According to HSE06, a vacancy on the cadmium sublattice in wurtz-stannite Li₂CdSiS₄ has a (0/-2) CTL above the VBM of 1.68 eV and a (0/-2) CTL below the CBM of 2.19 eV.
According to HSE06, the (100) surface of Pb2ZrTiO6 in I4mm (ending in 2 O over Pb2ZrTiO2, from the bulk band edges) has an E_vac − E_CBM of 1.86 eV.
According to r2SCAN with HSE06 band edges, Be vacancy in BeGeN2 in I-42d has a ZPL of the conduction-band-to-defect transition (initial charge state -1) of 2.41 eV, a lattice reorganization energy λ (e⁻ capture, initial q = -1) of 0.64 eV, an average phonon energy ⟨ħω⟩ for electron trapping at a defect of charge -1 of 78 meV, a lower-bound Huang-Rhys factor for capture of an electron by the defect with charge -1 of 8.3, a classical nonradiative multiphonon (NMP) barrier for electron capture in charge state -1 of 1.22 eV and an Eem (radiative e⁻ capture, initial charge -1) of 1.77 eV.
According to r2SCAN with HSE06 band edges, N on P's site in Cu2P7 in C2/m (site 8j at 0.12 0.34 0.17) has an unpaired electron number in the q = 0 state of 0.00 and an unpaired electron number in the q = -1 state of 1.